Computed values

Ga/La co-substituted wurtzite AlN with cation-site fractions of 8.33% Ga and 8.33% La, stress-free, single Al$_{40}$Ga$_4$La$_4$N$_{48}$ special quasirandom structure, collective polarization reversal through the hexagonal-BN-like intermediate / HSE06 on r²SCAN+rVV10 geometries / calculated energy gap (at the transition state): 3.48 eV
6-layer MoS$_2$ with the layer registry AbA/BcB/AbA/CaC/AbA/BcB, bottom-up stacking notation, uppercase anions / LDA (remark: not checked against measurements) / calculated energy gap: 0.76 eV
(Mg, W) co-doped layered hexagonal GaN with 12.5% Mg and 4.17% W on the cation sites, layers held flat, zero external stress, random alloy modelled by one Ga$_{40}$Mg$_6$W$_2$N$_{48}$ SQS / r²SCAN (remark: the same calculation in HSE06 missed its lab check) / calculated energy gap (counting any defect levels): 1.51 eV
perovskite SrZrO3 with 1 Ga for Zr and 1 Ta for Zr in 8 formula units, lowest arrangement found, stress-free, space group P-1 / LDA (remark: not checked against measurements) / calculated energy gap: 3.37 eV
(Zn, Zr) co-doped layered hexagonal GaN with 8.33% Zn and 8.33% Zr on the cation sites, layers held flat, wz (0001) in-plane lattice, ε$_∥$ = 0%, 1 SQS, Ga$_{40}$Zn$_4$Zr$_4$N$_{48}$ / HSE06 on r²SCAN+rVV10 geometries (remark: this method missed its lab check) / calculated energy gap (counting any defect levels): 2.75 eV
polar orthorhombic (Pca21) HfO2 with Sc on 6.25% of the cation sites and compensating vacancies on 1.56% of the O sites, (111) film at +1% biaxial strain, one quasi-random Hf30Sc2O63 cell, lowest unconstrained path found for polarization reversal in 32 formula units / HSE06 on r²SCAN+rVV10 geometries / calculated energy gap (at the transition state): 5.38 eV
bilayer of GaSe-type GaInTe2 (Te-Ga-In-Te from the bottom) in AbbA CbbC stacking, bottom-up stacking notation, uppercase anions / HSE06 on r²SCAN+rVV10 geometries (remark: not checked against measurements) / calculated energy gap: 1.56 eV
perovskite BaTiO3 with 1 In for Ti and 1 Nb for Ti in 8 formula units, lowest arrangement found, stress-free, space group Cm / DD-PBE0 on r²SCAN+rVV10 geometries (remark: not checked against measurements) / calculated energy gap: 3.69 eV
polar orthorhombic (Pca21) ZrO$_2$ with Ce on 12.5% of the cation sites, (001) film under +2% biaxial strain, one quasirandom Zr$_{28}$Ce$_4$O$_{64}$ supercell, lowest of the unconstrained polarization-reversal paths found, 32 f.u. reversed / HSE06 on r²SCAN+rVV10 geometries / calculated energy gap (at the transition state): 3.83 eV
polar o-ZrO$_2$ with 12.5% of the cations replaced by Sc and 3.12% of the O sites left vacant as compensation, (001) film with ε$_{xx}$ = ε$_{yy}$ = +2% in the film plane, one Zr$_{28}$Sc$_4$O$_{62}$ SQS supercell, homogeneous reversal, former spacer layers carrying the polarization afterwards and former polar layers acting as spacers / HSE06 on r²SCAN+rVV10 geometries (remark: the polar phase is strongly distorted) / calculated energy gap (at the transition state): 5.29 eV
Mg-substituted wurtzite BeO (50% cation-site substitution), zero external stress, random alloy modelled by one Be$_{24}$Mg$_{24}$O$_{48}$ SQS / HSE06 on r²SCAN+rVV10 geometries (remark: this method missed its lab check) / calculated energy gap (counting any defect levels): 6.19 eV
polar o-HfO$_2$ co-doped on the cation sublattice with La (6.25%) and Nb (6.25%), (001) film, -2% biaxial strain, Hf$_{28}$La$_2$Nb$_2$O$_{64}$ SQS cell, homogeneous polarization switching via the tetragonal phase / HSE06 on r²SCAN+rVV10 geometries / calculated energy gap (at the transition state): 4.75 eV
B1-phase Zn$_{0.67}$Mg$_{0.33}$O with Sc occupying 4.17% of the cation sites and 2.08% of the cation sites vacant for charge compensation, zero external stress, random alloy modelled by one Zn$_{29}$Mg$_{16}$Sc$_2$O$_{48}$ SQS / GGA-PBEsol (remark: the same calculation in HSE06 missed its lab check) / calculated energy gap (counting any defect levels): 1.70 eV
Zn/Si co-substituted wurtzite Al$_{0.67}$Sc$_{0.33}$N with cation-site fractions of 4.17% Zn and 4.17% Si, stress-free, single Al$_{28}$Sc$_{16}$Si$_2$Zn$_2$N$_{48}$ special quasirandom structure, collective polarization reversal through the hexagonal-BN-like intermediate / HSE06 on r²SCAN+rVV10 geometries / calculated energy gap (at the transition state): 2.92 eV
layered hexagonal ZnO doped with 8.33 cat% Cd, held flat, wz (0001) in-plane lattice, ε$_∥$ = 0%, 1 SQS, Zn$_{44}$Cd$_4$O$_{48}$ / r²SCAN+rVV10 (remark: the same calculation in HSE06 missed its lab check) / calculated energy gap (counting any defect levels): 1.32 eV
parallel bilayer of H-WTe2 on SnS2 in AbC AbA stacking, stacking written from the bottom layer up, anion sites capitalized, lattice mismatch fully accommodated by strain / rev-vdW-DF2 with spin-orbit coupling (remark: not checked against measurements; rough, as the gap is nearly or fully closed; a negative gap means that bands overlap) / calculated energy gap: -0.15 eV
polar o-HfO$_2$ co-doped on the cation sublattice with Y (6.25%) and Ta (6.25%), (001) film, 0% biaxial strain, Hf$_{28}$Y$_2$Ta$_2$O$_{64}$ SQS cell, homogeneous polarization switching via the tetragonal phase / HSE06 on r²SCAN+rVV10 geometries / calculated energy gap (at the transition state): 5.58 eV
Ca/Zr co-substituted wurtzite AlN with cation-site fractions of 8.33% Ca and 8.33% Zr, (0001) film, -2% biaxial strain, Al$_{40}$Ca$_4$Zr$_4$N$_{48}$ SQS cell, homogeneous polarization switching via the h-BN-like structure / HSE06 on r²SCAN+rVV10 geometries / calculated energy gap (at the transition state): 2.90 eV
Ca/Si co-substituted wurtzite AlN with cation-site fractions of 16.7% Ca and 16.7% Si, (0001) film under 0% biaxial strain, one quasirandom Al$_{32}$Ca$_8$Si$_8$N$_{48}$ supercell, lowest of the unconstrained polarization-reversal paths found, 48 f.u. reversed / HSE06 on r²SCAN+rVV10 geometries / calculated energy gap (at the transition state): 3.59 eV
layered hexagonal (held flat) Zn0.67Mg0.33O with Na on 8.33% of the cation sites and compensating vacancies on 4.17% of the O sites, stress-free, one quasi-random Zn28Mg16Na4O46 cell / r²SCAN (remark: the same calculation in HSE06 missed its lab check) / calculated energy gap (counting any defect levels): 1.30 eV
bilayer of H-MoSTe (S-Mo-Te from the bottom) on H-MoSTe (Te-Mo-S from the bottom) in AbA CbC stacking, bottom-up stacking notation, uppercase anions / rev-vdW-DF2 (remark: not checked against measurements) / calculated energy gap: 0.17 eV
Al,V co-doped antipolar orthorhombic Pbca HfO$_2$ with 3.12% Al and 3.12% V on the cation sites, zero external stress, random alloy modelled by one Hf$_{30}$AlVO$_{64}$ SQS / HSE06 on r²SCAN+rVV10 geometries (remark: not checked against measurements) / calculated energy gap (counting any defect levels): 3.10 eV
rock salt ZnO with Mn on 25% of the cation sites, stress-free, one quasi-random Zn36Mn12O48 cell / r²SCAN (remark: the same calculation in HSE06 missed its lab check; a structure has almost no gap, so the k-mesh may be too coarse) / calculated energy gap (counting any defect levels): 0.00 eV
polar o-ZrO$_2$ co-doped on the cation sublattice with Si (3.12%) and Sn (3.12%), zero external stress, single Zr$_{30}$SiSnO$_{64}$ SQS cell, lowest-lying free (unconstrained) switching path found, 32-f.u. cell / HSE06 on r²SCAN+rVV10 geometries / calculated energy gap (at the transition state): 5.38 eV
polar o-Hf$_{0.5}$Zr$_{0.5}$O$_2$ with 3.12% of the cations replaced by Be and 1.56% of the O sites left vacant as compensation, (111) film, 0% biaxial strain, Zr$_{16}$Hf$_{15}$BeO$_{63}$ SQS cell, homogeneous polarization switching via the tetragonal phase / HSE06 on r²SCAN+rVV10 geometries (remark: the tetragonal structure is distorted) / calculated energy gap (at the transition state): 5.45 eV
polar orthorhombic (Pca21) Hf0.5Zr0.5O2, clamped to the polar phase's (011) plane at -3% biaxial strain, in its own lowest orientation, one quasi-random Hf16Zr16O64 cell / GGA-PBEsol (remark: not checked against measurements) / calculated energy gap: 3.95 eV
antipolar o-HfO$_2$ (Pbca) with Ce substituted at 12.5% of the cation sites, in-plane cell vectors of the polar phase's (001) plane scaled by +2% biaxial strain, own orientation of lowest energy, one special quasi-random Hf$_{28}$Ce$_4$O$_{64}$ cell / GGA-PBEsol (remark: not checked against measurements) / calculated energy gap (counting any defect levels): 2.03 eV
P21/c ZrO$_2$ with 6.25% of the cations replaced by Nd, charge-balanced by O vacancies at 1.56% site concentration, in-plane cell vectors of the polar phase's (001) plane scaled by -2% biaxial strain, own orientation of lowest energy, one special quasi-random Zr$_{30}$Nd$_2$O$_{63}$ cell / GGA-PBEsol (remark: not checked against measurements; 4f levels left out) / calculated energy gap (counting any defect levels): 3.49 eV
PtSe$_2$ monolayer supported on a polar α-In$_2$Se$_3$-like In$_2$Te$_3$ monolayer, 2×2 PtSe$_2$ on the tetrahedral side of a √3×√3 polar layer strained to match, 30° twist, P toward PtSe$_2$ / HSE06 on r²SCAN+rVV10 geometries (remark: not checked against measurements) / calculated energy gap: 0.75 eV
tetragonal (P42/nmc) ZrO2 with Sr on 6.25% of the cation sites and Nb on 12.5% of the cation sites, stress-free, one quasi-random Zr26Nb4Sr2O64 cell / HSE06 on r²SCAN+rVV10 geometries (remark: not checked against measurements; the tetragonal cell is distorted, and is tetragonal only on average) / calculated energy gap (counting any defect levels): 4.77 eV
perovskite (BaTiO$_3$)_8 containing 2 Ba-site Bi and 2 Ti-site Sc, single SQS, zero stress, space group Cm / DD-PBE0 on r²SCAN+rVV10 geometries (remark: not checked against measurements) / calculated energy gap: 4.14 eV
polar orthorhombic (Pca21) Hf0.5Zr0.5O2 with Gd on 12.5% of the cation sites and compensating vacancies on 3.12% of the O sites, (001) film at 0% biaxial strain, one quasi-random Hf14Zr14Gd4O62 cell, uniform polarization reversal with oxygen crossing the cation planes, through Pbcm / HSE06 on r²SCAN+rVV10 geometries (remark: 4f levels left out) / calculated energy gap (at the transition state): 4.75 eV